Simulation summary

crystal & space group & system & functional & result \\
\hline
tetragonal Ti4VAl10Ge5(312) & I4/m & slab: large & RPBE & chlorine adsorption energy calculated with the RPBE functional -1.18 eV; energy of adsorption of OH (GGA-RPBE) -0.93 eV; RPBE adsorption energy of Cl relative to that of OH -0.25 eV \\
TiSnTe & P4/nmm & (001) surface, slab: large & RPBE & chlorine adsorption energy calculated with the RPBE functional -0.46 eV \\
tetragonal TiGeSb(100) & P4/nmm & slab: large & RPBE & chlorine adsorption energy calculated with the RPBE functional -1.72 eV \\
S phase (MgCuAl2) & - & slab: large & RPBE & chlorine adsorption energy calculated with the RPBE functional -1.70 eV; energy of adsorption of OH (GGA-RPBE) -1.44 eV; RPBE adsorption energy of Cl relative to that of OH -0.26 eV \\
Ti16N21 & C2/m & (001) surface, slab: large & RPBE & chlorine adsorption energy calculated with the RPBE functional 0.09 eV \\